First-principles data

Q: What does rev-vdW-DF2 give for single O atom adsorbed on Mo(321) with 1.2 preadsorbed C6H5CH2CH3 per nm² (1.67 nm² cell, PhEt: ethylbenzene)?
A: The net Bader charge on the adsorbate is -1.04 e, the work function change on adsorption is 0.10 eV and the highest harmonic wavenumber of the adsorbate is 571 cm-1.